DFT results

* Ce5AgSn3 (space group P63/mcm), (10-11) surface, ending in Ce over Ag: r2SCAN WF 2.86 eV
* Ti2GeC MAX phase(10-11) surface, outermost layer Ge, subsurface Ti and C: r2SCAN WF 4.13 eV
* monoclinic V6MgO15(0 0 1) surface (space group No. 8), outermost layer a half-occupied layer of O, subsurface VO: r2SCAN WF 5.28 eV
* La2PdGa7 (space group P4mm), (100) surface, ending in LaPdGa3 over LaGa4: r2SCAN WF 4.00 eV
* tetragonal Bi2AuLa(0 0 1) surface (space group No. 129), outermost layer 2 Bi, subsurface La: r2SCAN+rVV10 WF 4.95 eV
* rhombohedral GaCo4Mn2Si(0001) surface (space group No. 166), outermost layer Co, subsurface Mn: r2SCAN WF 4.02 eV
* Y4Mg2C (space group Cmmm), (001) surface, ending in Y3C over YMg2: r2SCAN WF 3.25 eV
* hexagonal Ga2Mn3Tb3Si(11-20) surface (space group No. 189), outermost layer 2 Mn, subsurface Ga2Si: r2SCAN WF 3.94 eV
* D019 Rh3Mo(10-11) surface (space group No. 194), outermost layer MoRh, subsurface 2 Rh: r2SCAN WF 4.52 eV
* Co3Ga2Ge (space group Cmmm), (110) surface, ending in Co over Ga, Co and Ge: r2SCAN WF 4.42 eV
* monoclinic Mn4CoO8(1 0 0) surface (space group No. 12), outermost layer 2 O, subsurface 2 Mn: r2SCAN WF 5.86 eV
* η-diiron carbide(0 1 0) surface, outermost layer Fe, subsurface C: r2SCAN WF 3.89 eV
* hexagonal AgMgY(11-21) surface (space group No. 189), outermost layer a half-occupied layer of MgAg, subsurface Y: r2SCAN WF 3.61 eV
* orthorhombic Sc7AsS5(1 3 0) surface (space group No. 63), outermost layer ScAs (out of Sc3As), subsurface 2 Sc (out of Sc3As) and 2 S: r2SCAN WF 2.93 eV
* Ba3YIr2O9 (space group P63/mmc), (10-11) surface, ending in Ba2O6 over Ir: r2SCAN WF 3.76 eV
* cubic Al2Zr3O(1 1 1) surface (space group No. 213), outermost layer 3 Zr, subsurface 3 Al: r2SCAN WF 3.60 eV